DFT results

* the reaction CH3N(CH3)CH2CHN(CH3)CH3* → CH3N(CH3)CHCH2* + N(CH3)2* on Al-terminated NiAl(100): rev-vdW-DF2 C-N bond length in the transition state (breaking bond) 2.22 Å, TS imaginary mode frequency with a frozen slab (absolute value) 245 1/cm, total net Bader charge of the adsorbed species in the TS geometry -1.14 e, zero-point energy correction to the forward activation energy -0.13 eV